Ba4O12Ru2W in R3m by DFT-r2SCAN -> magnetic moment 0.00 μB/atom
MoNa2O4Rb in I-42m by r²SCAN+U -> magnetic moment 0.00 μB/atom
Zr2Cu3Al in P63/mmc by DFT-r2SCAN -> magnetic moment 0.39 μB/atom
NaCaPuF6 in P3 by r²SCAN+U -> magnetic moment 0.00 μB/atom